Computed values

| crystal | symmetry | theory | remark | result |
|---|---|---|---|---|
| orthorhombic SnF2 | - | WC | doubtful: it includes the strain energy of another functional's geometry | energy relative to the P41212 structure 0.06 meV/atom |
| TaNbMoSi6 | P2 | PBEsol | - | density of states within about 0.4 eV of the Fermi level 0.323 states/eV per atom |